Simulation summary

Sc2Zr3TiNb2C8 in C2/m / HSE12s+SOC (remark: doubtful: it includes the strain energy of another functional's geometry) / excess enthalpy over a mechanical mixture of Imma ScZr₂NbC₄ and Imma ScTi₂NbC₄: 18.57 meV/atom